indium gallium nitride (InGa2N3) (space group Cc, monoclinic), holes
functional: HSE06+SOC
Seebeck coefficient at 900 K (doping 1e+18 per cm³): 766 μV/K
Seebeck coefficient at 900 K (doping 1e+19 per cm³): 567 μV/K
Seebeck coefficient at 900 K (doping 1e+20 per cm³): 370 μV/K
Seebeck coefficient at 900 K (doping 1e+21 per cm³): 182 μV/K

lanthanum bismuth oxide (La2Bi4O9) (space group C2, monoclinic)
functional: DFT-r2SCAN
refractive indices for light polarised (at θ = 84° from z and φ = 0° from x): 2.302
refractive indices for light polarised (along b): 2.341
refractive indices for light polarised (at θ = 6° from z and φ = 180° from x): 2.392

LiYMo2O8 (space group P-1)
functional: DFT-HSE06
electronic permittivity: 3.55
refractive index: 1.88
birefringence: 0.096
reflectance below the gap: 0.094
electronic polarisability: 17.1 Å³ per formula unit

Ag2HgSI2 (space group Cmc2_1, orthorhombic)
functional: r²SCAN+SOC
undoped Seebeck coefficient with scattering by density of states (900 K): -929 μV/K

full-Heusler Ni2HfSn (space group Fm-3m)
functional: DFT-r2SCAN
strongest Raman line: 113 cm-1

calcium iron nitride (CaFeN3) (space group Cmcm, orthorhombic)
functional: DFT-r2SCAN
remark: has imaginary modes; may be too low, without LO-TO splitting
highest phonon frequency: 1617 cm-1

ordered MgTe0.5Se0.5 (space group Cm, monoclinic), holes
functional: HSE06+SOC
highest power factor over relaxation time (300 K): 15 ×10¹⁰ W/(m K² s)
highest power factor over relaxation time (600 K): 23 ×10¹⁰ W/(m K² s)
highest power factor over relaxation time (900 K): 29 ×10¹⁰ W/(m K² s)

BaGa2O3S (space group Imm2, orthorhombic), electrons
functional: r²SCAN+SOC
Seebeck coefficient at 900 K (doping 1e+18 per cm³): -508 μV/K
Seebeck coefficient at 900 K (doping 1e+19 per cm³): -312 μV/K
Seebeck coefficient at 900 K (doping 1e+20 per cm³): -137 μV/K

Pb3O4 (space group P42/mbc)
functional: r²SCAN+SOC
undoped Seebeck coefficient (900 K): -576 μV/K

SrBi2Se4 (space group R-3m), at 300 K
functional: r²SCAN+rVV10
median speed (heat carriers along the best direction): 1.2 km/s
median lifetime (heat carriers along the best direction): 14 ps

Sr2Zn2O2SeS (space group P3m1, trigonal), electrons
functional: r²SCAN+SOC
highest power factor over relaxation time (300 K): 2.4 ×10¹⁰ W/(m K² s)
highest power factor over relaxation time (600 K): 6.7 ×10¹⁰ W/(m K² s)
highest power factor over relaxation time (900 K): 11 ×10¹⁰ W/(m K² s)

wülfingite (zinc dihydroxide)
functional: DFT-r2SCAN
energy above hull: 0.0 meV/atom
cohesive energy: 3.65 eV/atom
density: 3.15 g/cm³
lab value: density 3.053 g/cm³ (orthorhombic, 298 K)